Simulation summary

r²SCAN with HSE06 band edges gives interstitial Ta in 4H-SiC (space group P63mc) (in the growth that favours it most) a formation energy E_f of the defect with charge +5 for a Fermi level at the top of the valence band of 5.91 eV, a formation energy E_f of the defect with charge +4 for a Fermi level at the top of the valence band of 5.95 eV, a formation energy E_f of the defect with charge +3 for a Fermi level at the top of the valence band of 6.32 eV, a formation energy E_f of the defect with charge +2 for a Fermi level at the top of the valence band of 7.47 eV, a formation energy E_f of the defect with charge +1 for a Fermi level at the top of the valence band of 9.22 eV and a formation energy E_f of the defect with charge 0 for a Fermi level at the top of the valence band of 11.71 eV.
r²SCAN+rVV10 predicts that a random alloy of As2S1.125Se1.875 (space group P21/c) has a heat of formation of -0.15 eV atom⁻¹.
r2SCAN gives a configurationally random alloy of BaMo₀.₇₅W₀.₂₅O₄ (space group I4₁/a, #88) a heat of formation of -2.79 eV atom⁻¹.
r2SCAN predicts that As in dilute solid solution in orthorhombic Ni₂Si (remark: it replaces Si; with a chemical potential of -1.27 eV for the replaced atom) has a solution energy relative to the elemental solute of 0.03 eV.
r2SCAN gives the (010) surface of ScTi4N5 (space group Immm) (ending in ScTi4N5 over ScTi4N5) an isotropic surface stress f (tensile positive) of 4.2 N/m.
r2SCAN predicts that an Y₆Ag₅Au(0 0 1) slab (space group Cmmm, #65) (outermost layer 3 Ag, subsurface 3 Y and, on the other side, outermost layer 3 Y, subsurface Ag₂Au) has an average surface formation energy of 1.27 J m⁻² and an isotropic part of the mean tensile surface stress of 0.8 N/m.
HSE06 gives an AgS₂O₆F₂(1 0 0) slab (space group P2₁/c, #14) (outermost layer O, subsurface SOF, from the bulk band edges) an ionisation energy of 9.64 eV.
HSE06 gives an AgCuAl₂O₄(101̄0) slab (space group P6̄m2, #187) (outermost layer CuO₂, subsurface 2 Al, from the bulk band edges) a CBM depth below vacuum of 3.44 eV.